Computed values

## ZrAgZn<sub>2</sub> in F-43m, #216
PBEsol+SOC results
heat of formation: -0.2 eV atom⁻¹

## ZnAu<sub>3</sub> in Pm-3m, #221
MS2 results
heat of formation: -0.1 eV atom⁻¹

## Ti3C2 in R-3m
r²SCAN+rVV10 results
heat of formation: -0.9 eV atom⁻¹

## Ti<sub>6</sub>VMoC<sub>4</sub> in R3m, #160
GGA-PBEsol results
heat of formation: -0.6 eV atom⁻¹

## Zr<sub>2</sub>PtS<sub>2</sub>Se<sub>4</sub> in P3m1, #156
revTPSS results
remark: doubtful: it includes the strain energy of another functional's geometry
heat of formation: -1.1 eV atom⁻¹

## TiPdB in P-3m1
mBEEF results
heat of formation: -0.7 eV atom⁻¹

## Zn2GeTe4 in I-42m
GGA-PBEsol results
heat of formation: -0.2 eV atom⁻¹

## Cd<sub>2</sub>HgS<sub>2</sub>Te in P3m1, #156
GGA-PBEsol results
heat of formation: -0.4 eV atom⁻¹

## Mo<sub>6</sub>PtGa in Pm-3, #200
PET-OMat-S (machine-learned potential) results
heat of formation: -0.2 eV atom⁻¹

## LaP<sub>2</sub>O<sub>4</sub>I in P4/mmm, #123
HSE06 hybrid DFT results
heat of formation: -1.3 eV atom⁻¹

## Zn5SSe2Te2 in R3m
GGA-PBEsol results
heat of formation: -0.5 eV atom⁻¹

## GaAs in P6<sub>3</sub>/mmc, #194
r2SCAN meta-GGA results
heat of formation: 0.0 eV atom⁻¹
measured: GaAs (F-43m): formation enthalpy = -71 kJ/mol (298 K)

## Y<sub>2</sub>Ir<sub>2</sub>Ag in Immm, #71
PET-OMat-S (machine-learned potential) results
heat of formation: -0.7 eV atom⁻¹

## MoGeO<sub>2</sub> in C2/m, #12
DFT-LDA results
remark: doubtful: it includes the strain energy of another functional's geometry
heat of formation: -1.6 eV atom⁻¹

## Cs<sub>2</sub>RbRhF<sub>6</sub> in R-3, #148
GGA-PBEsol results
heat of formation: -2.4 eV atom⁻¹

## Ta<sub>8</sub>Ga in I4/mmm, #139
AM05 results
remark: doubtful: it includes the strain energy of another functional's geometry
heat of formation: 0.0 eV atom⁻¹

## La<sub>3</sub>Y<sub>3</sub>Bi<sub>3</sub>Te<sub>2</sub>Se in Cm, #8
r2SCAN meta-GGA results
heat of formation: -1.5 eV atom⁻¹

## InYO<sub>2</sub> in P6<sub>3</sub>/mmc, #194
rev-vdW-DF2 results
heat of formation: -1.8 eV atom⁻¹

## CoMoCu in P4/nmm, #129
AM05 results
heat of formation: 0.2 eV atom⁻¹

## Ca<sub>2</sub>MgTeS<sub>2</sub> in C2/c, #15
r²SCAN+D3(BJ)-ATM results
remark: doubtful: it includes the strain energy of another functional's geometry
heat of formation: -2.0 eV atom⁻¹

## TiPtCu<sub>2</sub> in P4/mmm, #123
SevenNet-l3i5 (machine-learned potential) results
heat of formation: -0.3 eV atom⁻¹

## Mo<sub>5</sub>Ru in P4/mmm, #123
HSE06 hybrid DFT results
remark: doubtful: it includes the strain energy of another functional's geometry
heat of formation: 0.1 eV atom⁻¹

## HfNbAl4 in F-43m
GGA-PBEsol results
heat of formation: -0.4 eV atom⁻¹

## Zr<sub>2</sub>PtAl<sub>3</sub> in P3m1, #156
r²SCAN-L results
heat of formation: -0.3 eV atom⁻¹

## CaZn<sub>2</sub>Ga<sub>4</sub> in I4/mmm, #139
HSE06 hybrid DFT results
heat of formation: -0.2 eV atom⁻¹

## RbAgTe in P-6m2, #187
HSE06 hybrid DFT results
heat of formation: -0.8 eV atom⁻¹

## Ca<sub>2</sub>MgCd<sub>3</sub>Sb<sub>4</sub> in Cm, #8
PET-OMAD-S (machine-learned potential) results
heat of formation: -0.5 eV atom⁻¹

## PbGaAlSe4 in P4/nbm
revTPSS results
remark: doubtful: it includes the strain energy of another functional's geometry
heat of formation: -0.7 eV atom⁻¹

## NaTlIn<sub>2</sub>Cl<sub>4</sub> in P2/m, #10
SevenNet-0 (machine-learned potential) results
heat of formation: -1.2 eV atom⁻¹

## Ta<sub>2</sub>TiSi<sub>2</sub>C<sub>5</sub> in P3m1, #156
rMS-RPBEl results
remark: doubtful: it includes the strain energy of another functional's geometry
heat of formation: 0.0 eV atom⁻¹

## LuScSi in I4/mmm, #139
MACE-MPA-0 (machine-learned potential) results
heat of formation: -0.6 eV atom⁻¹

## Rh<sub>2</sub>CuGa in Fm-3m, #225
GGA-PBEsol results
heat of formation: -0.4 eV atom⁻¹